1. clean molybdenum (110) surface, reaction [O]* + Mo(cht)(CO)3 → [O]Mo(cht)(CO)2* + CO (Mo(cht)(CO)3 = tricarbonyl(cycloheptatriene)molybdenum) at a full inhibitor layer of acetic acid (bound by AcOH → C2H3O* + O* + ½ H2; 3.9 per nm²), 1.54 nm² cell, gas at 10 Pa: transition-state theory on r2SCAN+rVV10 (remark: not checked against measurements; a spectator ligand has slipped on or left its metal; from a constrained structure, not a true saddle; with estimated vibrations) log10 of the net rate per site in s⁻¹, ignoring competing reactions (150 °C) -10.6, log10 of the net rate per site in s⁻¹, ignoring competing reactions (250 °C) -8.5, log10 of the net rate per site in s⁻¹, ignoring competing reactions (350 °C) -7.3
2. amorphous Si3N4, surface groups: 4.3 NH2/nm² + 4.3 NH/nm², reaction N-H* + HfCl4 → N-HfCl3* + HCl at a full inhibitor layer of phenol (bound by phenol → C6H5O* + H*; 1.7 per nm²), less one molecule per cell,, 1.16 nm² cell, gas at 10 Pa: transition-state theory on optB88-vdW//r2SCAN+rVV10 (remark: not checked against measurements; its edge-sharing tetrahedra may be unusually reactive; one patch of a glass that a learned potential made; the slab has a lower form; with estimated vibrations) log10 of the net rate per site in s⁻¹, ignoring competing reactions (150 °C) 2.9, log10 of the net rate per site in s⁻¹, ignoring competing reactions (250 °C) 4.1, log10 of the net rate per site in s⁻¹, ignoring competing reactions (350 °C) 4.1